{"compound": "ordered Hf0.5Zr0.5O2", "space_group": "Pc", "system": "silicon-tantalum pair (Si_Hf–Ta_Hf), polar orthorhombic phase, Hf and Zr in alternate (001) planes, charge -1, C1 symmetry, atom: the defect's Si, with 3 O as neighbours", "method": "RPBE at r2SCAN's lattice", "Einstein frequency along the stiffest axis (all other atoms fixed) [cm-1]": 417}
{"compound": "In-Zn-O in the amorphous phase (In:Zn at. ratio 1:1)", "system": "H atom (neighbours Zn at 1.64 Å (which has 3 O), In at 1.91 Å (4 O); nearest O at 2.90 and 2.96 Å) at an O vacancy holding one H (charge 0; as H on metal; the missing O was bonded to 1 In and 2 Zn; nearest metals Zn at 1.6 Å, In at 2.1 Å, Zn at 2.3 Å, In at 2.9 Å and Zn at 3.4 Å)", "method": "r2SCAN", "remark": "a learned potential made the glass; this form is never the stable one in HSE06", "integrated s spin density within the atom's PAW sphere [electrons]": 0.011}
{"compound": "aqueous reaction of H3PO4 with HfF3-NHHf(OH)3 (a model cluster for the oxidised surface of hafnium nitride) that breaks the Hf–N bond", "system": "explicit solvation by 3 further H2O, 1 mol dm⁻³ etchant, mechanism in which the metal first coordinates the new ligand", "method": "ωB97M-V/C-PCM//B3LYP-D4", "remark": "this method missed its lab check; includes the metal's uptake of water; the metal may hold too few waters; forms with a further bridge, which can be much lower, were left out", "relative Gibbs energy of the pre-reactive complex (25 °C, separated reactants as zero) [kJ/mol]": -211.8, "Gibbs free energy of the first transition state (Hf-O bond formation) relative to the separated reactants at 25 °C [kJ/mol]": -200.7, "Gibbs free energy of the intermediate (bond intact, new non-water ligand on the metal) relative to the separated reactants at 25 °C [kJ/mol]": -268.3, "ΔG_TS2 relative to the free reactants (Hf-N breaking, T = 25 °C) [kJ/mol]": -214.3, "free energy of the product complex with respect to the isolated reactants at 25 °C [kJ/mol]": -316.6}
{"compound": "antipolar Pbca-ZrO2 with 12.5% of the host cations replaced by holmium and 3.12% of the oxygen sites left vacant to compensate", "system": "zero pressure, one Zr28Ho4O62 SQS", "method": "HSE06 on r2SCAN+rVV10 geometries", "remark": "not checked against measurements; a more distorted form of the stress-free polar phase is lower; 4f levels left out", "ΔE_HOMO relative to the polar Pca2_1 phase, aligned at the anions [eV]": -0.07, "ΔEC relative to the polar Pca21 phase (aligned at the anions) [eV]": 0.20}
{"compound": "bare Ti(0001)", "system": "C atom (in C4H10NSi; bonded to 2 H and Si, and to 2 Ti of the surface) of reacted SiMe2(NMe2)2 (split into C4H10NSi (on Ti), 2 × H (on Ti) and C2H6N (on Ti)), coverage 0.84 per nm²", "method": "r2SCAN+rVV10", "remark": "other products may be lower", "C-H bond length (min) [Å]": 1.10, "largest bonded C–H distance [Å]": 1.21, "C-Si bond distance [Å]": 1.96, "shortest C–Ti bond length to the surface [Å]": 2.15, "d_max(C–Ti) to the surface [Å]": 2.24, "Δz above the uppermost heavy atom of the adsorbate-free surface [Å]": 1.4}
{"compound": "non-crystalline In–Ga–Zn oxide with [In]:[Ga]:[Zn] = 1:4:1", "system": "Ga atom (bonded to 4 O; 3.99 Å from the defect) at an O vacancy (charge 0; the missing O was bonded to 1 In, 1 Ga and 1 Zn; nearest metals Ga at 1.5 Å, In at 1.6 Å, Zn at 2.2 Å, Ga at 3.3 Å and Ga at 3.6 Å)", "method": "r2SCAN", "remark": "not checked against measurements; a learned potential made the glass; with the core hole its sign may differ", "initial-state Ga 1s core-level shift (CLS) from the mean Ga binding energy in the defect-free film [eV]": 0.07, "initial-state Ga 1s core-level binding energy shift relative to the same atom in the defect-free structure [eV]": 0.03}
{"compound": "zinc-blende InAs", "space_group": "F-43m", "system": "Gd on In's site, neutral, 1e20 defects/cm³", "method": "PBEsol (partly with r2SCAN force constants) + T-matrix and Boltzmann transport", "remark": "the same calculation in r2SCAN missed its lab check; the host's gap nearly or wholly closes in this functional", "average phonon-defect relaxation rate 1/τ at 0.5 THz, force-constant change only [ns⁻¹]": 0.54, "average phonon-defect relaxation rate 1/τ at 1 THz, force-constant change only [ns⁻¹]": 40, "average phonon-defect relaxation rate 1/τ at 1.5 THz, force-constant change only [ns⁻¹]": 50, "average phonon-defect relaxation rate 1/τ at 2 THz, force-constant change only [ns⁻¹]": 28}
{"compound": "bare m-HfO2(-111) surface", "system": "ordered monolayer of the carboxylic acid C7H5F9O2 (R-COOH → RCOO* + H*, R = 1H,1H,2H,2H-perfluorohexyl, H* on a surface anion)", "method": "optB88-vdW on rev-vdW-DF2 geometries", "remark": "this kind of calculation missed its lab check", "energetically most favourable coverage on a per-molecule basis, of 2.29 and 3.44 [molecules/nm²]": 2.29}
{"compound": "hydrogen-terminated germanium (110) with one Ge-H bond per top-layer atom", "system": "etch step (*Ge)GeH3 → *GeH + GeH2(g) (GeH2 leaving; once the site has reacted with 2 H2), cell area 1.36 nm²", "method": "r2SCAN+rVV10", "remark": "may include the relief of strain in an etched pit", "Δμ per cell along the outward normal (final minus initial surface, any gaseous product removed) [e Å]": 0.00}
{"compound": "non-crystalline In–Ga–Zn oxide with [In]:[Ga]:[Zn] = 2:3:1", "system": "O atom (bonded to 2 Ga and 1 Zn; 2.74 Å from the defect) at an O vacancy holding one H (charge -1; as H on metal; the missing O was bonded to 3 In; nearest metals In at 1.8 Å, In at 2.3 Å, In at 2.5 Å, Zn at 2.9 Å and Ga at 3.0 Å)", "method": "r2SCAN", "remark": "not checked against measurements; a learned potential made the glass; metals trap two of the electrons, and in HSE06 such forms are almost never as stable as charge +1; without the cell's charged background, about 0.2 eV higher per unit of positive charge; with the core hole its sign may differ", "initial-state O 1s core-level shift (CLS) from the mean O binding energy in the defect-free film [eV]": -0.78, "initial-state O 1s core-level binding energy shift relative to the same atom in the defect-free structure [eV]": -0.26}
{"compound": "hydroxylated anatase TiO2(001), with 4.7 terminal OH per nm²", "system": "Al atom (bonded to 3 C, and to O of the surface) of intact adsorbed AlMe3, coverage 0.78 per nm²", "method": "r2SCAN+rVV10", "remark": "the real surface's full reconstruction is left out; at best metastable, as a reacted form is lower", "Al-C bond length (min) [Å]": 1.98, "largest bonded Al–C distance [Å]": 1.99, "Al–O bond length to the surface [Å]": 1.93, "Δz above the uppermost heavy atom of the adsorbate-free surface [Å]": 1.8}
{"compound": "In-Ga-O in the amorphous phase (In:Ga at. ratio 1:5)", "system": "Ga atom (with a share of the trapped electrons; neighbours O at 1.84, 1.86 and 1.87 Å; nearest metal In at 2.58 Å; 1.82 Å from the defect) at an O vacancy holding one H (charge -1; as H on metal; the missing O was bonded to 1 In and 2 Ga; nearest metals Ga at 1.8 Å, In at 2.1 Å, Ga at 2.1 Å, Ga at 3.4 Å and Ga at 3.6 Å)", "method": "r2SCAN", "remark": "such values missed their lab check; a learned potential made the glass; metals trap two of the electrons, and in HSE06 such forms are almost never as stable as charge +1", "⁷¹Ga C_Q [MHz]": 20.2, "η (EFG)": 0.70}